First-principles data

TaNbN2 [Imm2], (100) surface, 7.2 Å film | PBEsol | γ_surf 3.6 J/m^2
Co4Pt5Ni4 [I4/m] | optPBE-vdW | magnetic moment 0.9 Bohr magnetons per atom
Tl2Cu2SnSe4 [Fmm2], Sn_Se^{0} (site 1 of 2), 36-atom cell | r2SCAN | calculated HOMO-LUMO gap 0.000 eV
ordered In0.25Al0.75P(010) surface [Cm], 7.9 Å film | HSE06 | calculated minimum vertical band gap 2.632 eV